Calculated properties

## tetragonal C2MnSc (#129)
HSE06 results
remark: doubtful
volume: 11 Å³/atom

## orthorhombic CaNiOS (#36)
PBEsol results
formation energy: -1.6 eV/atom

## orthorhombic Cu6In2SbSn (#25)
r2SCAN results
volume: 17 Å³/atom

## tetragonal AcInOSe2 (#129)
SCAN+rVV10 results
remark: doubtful: it includes the strain energy of another functional's geometry
formation energy: -2.0 eV/atom